Calculated properties

L12 Fe3Al (space group Pm-3m), spins alternating (111) planes
functional: r2SCAN+rVV10
remark: doubtful: it includes the strain energy of another functional's geometry
energy relative to the ferromagnetically initialized state: 367.7 meV per Fe atom

L10 PdFe, NSP calculation
functional: LDA
remark: doubtful: it includes the strain energy of another functional's geometry
energy relative to the ferromagnetically initialized state: 601.4 meV per Fe atom

Fe2PBr (space group P4mm), collinear AFM, moments changing sign from one (001) plane to the next
functional: LDA
remark: doubtful: it includes the strain energy of another functional's geometry
energy relative to the ferromagnetically initialized state: 13.86 meV per Fe atom

Pb2FeNbO6 (space group Pmm2), no spin
functional: GGA-PBEsol
energy relative to the ferromagnetically initialized state: 574.7 meV per Fe atom

BaFeO3 (space group Pm-3m), NSP calculation
functional: BLYP
energy relative to the ferromagnetically initialized state: 1205 meV per Fe atom

LaFe3Si2 (space group P6/mmm), NSP calculation
functional: r²SCAN
remark: doubtful: it includes the strain energy of another functional's geometry
energy relative to the ferromagnetically initialized state: 360.2 meV per Fe atom

LaBiFe2O6 (space group R32), collinear AFM, moments changing sign from one (0001) plane to the next
functional: GGA-PBEsol
remark: doubtful
energy relative to the ferromagnetically initialized state: 32.91 meV per Fe atom

FeSb (space group P6_3/mmc), collinear AFM, moments changing sign from one (0001) plane to the next
functional: r²SCAN
remark: doubtful: it includes the strain energy of another functional's geometry
energy relative to the ferromagnetically initialized state: 182.8 meV per Fe atom

cubic perovskite SrFeO3 (space group Pm-3m), no spin
functional: GGA-PBEsol
remark: doubtful: it includes the strain energy of another functional's geometry
energy relative to the ferromagnetically initialized state: 928.7 meV per Fe atom

ThFe2 (space group Fd-3m), NSP calculation
functional: r²SCAN
remark: doubtful: it includes the strain energy of another functional's geometry
energy relative to the ferromagnetically initialized state: 518.1 meV per Fe atom

hexagonal YFeO3 (space group P6_3/mmc), collinear AFM, moments changing sign from one (0001) plane to the next
functional: TPSS
remark: doubtful: it includes the strain energy of another functional's geometry
energy relative to the ferromagnetically initialized state: -3.79 meV per Fe atom

Fe3Sn (space group Fm-3m), NSP calculation
functional: r²SCAN
energy relative to the ferromagnetically initialized state: 950.4 meV per Fe atom

Fe2CO (space group R-3m), NSP calculation
functional: r²SCAN
remark: doubtful: it includes the strain energy of another functional's geometry
energy relative to the ferromagnetically initialized state: 546.3 meV per Fe atom

Fe6GaSn (space group P-6m2), NSP calculation
functional: GGA-PBE
remark: doubtful: it includes the strain energy of another functional's geometry
energy relative to the ferromagnetically initialized state: 429.5 meV per Fe atom

Fe2AsBr (space group P-6m2), NSP calculation
functional: optB88-vdW
remark: doubtful: it includes the strain energy of another functional's geometry
energy relative to the ferromagnetically initialized state: 347.1 meV per Fe atom

GeFe2O4 (space group Fd-3m), collinear AFM, moments changing sign from one (001) plane to the next
functional: r2SCAN+rVV10
remark: doubtful: it includes the strain energy of another functional's geometry
energy relative to the ferromagnetically initialized state: 54.35 meV per Fe atom